First-principles data

crystal, space group, system, functional, remark, result, experimental value
LaCrO3, Pnma, -, HSE06, -, computed direct band gap 4.44 eV; computed band gap including spin-orbit coupling 4.39 eV, band gap 3.21 eV (powder)
ThTcGe2, Pnma, (210) surface, r²SCAN+rVV10, -, work function Φ 4.2 eV, -
orthorhombic PbS (lead sulfide), Cmcm, V_Pb, the study of a defect in HSE06 (with r²SCAN+rVV10's lattice and size correction), -, "donor ionisation energy E_C − E_D calculated with HSE06 1.09 eV; acceptor transition level of the defect above the valence band maximum (HSE06) 0.57 eV; deepest defect energy level above the VBM or below the CBM, whichever is closer (DFT-HSE06) 0.57 eV", -
CaY16Zn7S32, P-43m, (100) surface, r²SCAN, may be polar, surface energy per unit area 0.8 J/m2, -
orthorhombic NiIrSi (nickel iridium silicide), Pnma, "(210)-oriented surface, spin-restricted", r²SCAN, -, surface energy per unit area 1.9 J/m2, -
orthorhombic intermetallic Sr2Pb, Pnma, -, r²SCAN+rVV10, -, area-weighted mean surface energy from the Wulff construction 0.682 J/m2; fractional area of the dominant set of symmetry-equivalent faces on the Wulff polyhedron 29 %; ECS flatness 1.01; elongation ratio of the Wulff shape 1; sphericity of the Wulff shape 0.96; energy of formation for a particle 5 nanometres in size -0.512 eV atom⁻¹, -
orthorhombic TaNb2C3 (tantalum niobium carbide), Immm, -, r²SCAN, -, E_form -0.7 eV atom⁻¹, -
monoclinic Mn3CoP4 (manganese cobalt phosphide), Pm, -, r²SCAN, -, elastic shear modulus 119 GPa; Young's modulus of elasticity 270 GPa, -